{"compound": "tetragonal Cu2InAlTe4", "space_group": "I-42m", "system": "vacancy on the tellurium sublattice (V_Te), Δμ at the growth limit of lowest defect ΔHf", "method": "r²SCAN+rVV10 with HSE06 band edges", "remark": "further charges may be stable", "defect formation energy at the valence band maximum (q = +2) [eV]": 2.32, "defect formation energy at the valence band maximum (q = +1) [eV]": 2.84, "defect formation energy at the valence band maximum (q = 0) [eV]": 2.15, "defect formation energy at the valence band maximum (q = -1) [eV]": 3.24, "defect formation energy at the valence band maximum (q = -2) [eV]": 4.30}
{"compound": "K6Si2O7", "space_group": "P21/c", "system": "N on O's site, site 2a at 0 0 0, in the growth that favours it most", "method": "r²SCAN with HSE06 band edges", "defect formation energy at the valence band maximum (q = +1) [eV]": 0.63, "defect formation energy at the valence band maximum (q = 0) [eV]": 1.53, "defect formation energy at the valence band maximum (q = -1) [eV]": 4.04}